DFT results

Q: What does r2SCAN give for Hg6MgS2Se5 (R3m, No. 160)?
A: The formation energy per atom is -0.41 eV per atom.

Q: What does LDA give for Cd4Hg2S3Te2Se (Cm, No. 8) (remark: doubtful: it includes the strain energy of another functional's geometry)?
A: The formation energy per atom is -0.37 eV per atom.